Calculated properties

HSE run on CdAl4Sb4S (R3m), (11-20) surface, 6.5 Å film finished: mean distance to the nearest neighbour = 2.560 Å, distance between the film's outermost nuclei = 4.905 Å, shortest distance between two atoms = 2.197 Å
GGA-PBEsol run on Al₃NiTi₂, (10-10) slab, film thickness ~9 Å, plane indexed on the ordered lattice, Cu replacing the outermost Al atoms finished: mean distance to the nearest neighbour = 2.538 Å, height between the outermost atoms = 7.215 Å, distance from a replaced site to the nearest atom of the rest of the film = 2.389 Å
GGA-PBEsol run on Ti₇CN₆ (C2/m) finished: density of states within about 0.4 eV of the Fermi level = 0.386 states/eV per atom
HSEsol run on Y₂Ge₂Bi (P4/mbm), neutral yttrium on the bismuth site, cell size N_atoms = 30 finished: density of states within about 0.4 eV of the Fermi level = 0.417 states/eV per atom
r²SCAN run on Y3IrNi2Al3 (P-62m), (10-10) surface, 6.0 Å film finished: work function = 2.87 eV
HSE12 run on InAg₅Au₄(100) (C2/m), 21.7 Å slab (remark: doubtful: it includes the strain energy of another functional's geometry) finished: surface energy = 0.98 J/m2
MACE-MPA-0 (machine-learned potential) run on V5P3 (P63/mcm), Te substituting for P, 1 in 12 finished: substitution energy = 2.99 eV
r²SCAN run on Pt₆TeSe₅ (R32) finished: formation energy = -0.08 eV/atom